DFT results

Within HSE, BaCr2O5 (barium chromium oxide) (Pmmn, orthorhombic) (+1.5% [001] uniaxial strain) is found to have a distance from oxygen to the furthest atom in its first coordination sphere of 2.000 Å and a mean lateral strain ε_lat of -0.348 %. Ba2MnP2O8 (C2/m, monoclinic) (-1.6% (001) biaxial strain) was studied in HSE, where its distance from oxygen to the furthest atom in its first coordination sphere equals 1.548 Å and its εzz (z normal to the (001) plane) equals 1.210 %. CH7F5N6O2S (P-1, triclinic) was studied in r2SCAN+D3(BJ), where its distance from oxygen to the furthest atom in its first coordination sphere equals 1.257 Å. Within r2SCAN+D3(BJ), C5H9NO3S (P1, triclinic) is found to have a distance from oxygen to the furthest atom in its first coordination sphere of 1.249 Å. Within r²SCAN, monoclinic ZrO2 (P2_1/c, monoclinic) (-4.5% [001] uniaxial strain) is found to have a distance from oxygen to the furthest atom in its first coordination sphere of 2.219 Å and a mean lateral strain ε_lat of 0.757 %. C23H12F3NO6S4 (P-1, triclinic) (under an applied pressure of 2 GPa) was studied in rVV10, where its distance from oxygen to the furthest atom in its first coordination sphere equals 1.454 Å and its volumetric change equals -10.03 %. C6H8O4 (P1, triclinic) (under an applied pressure of 2 GPa) was studied in r2SCAN+D3(BJ), where its distance from oxygen to the furthest atom in its first coordination sphere equals 1.440 Å. SrZrO3 (Pnma) (-1.2% uniaxial strain along [100]) was studied in HSE, where its distance from oxygen to the furthest atom in its first coordination sphere equals 2.098 Å and its mean lateral strain ε_lat equals 0.327 %.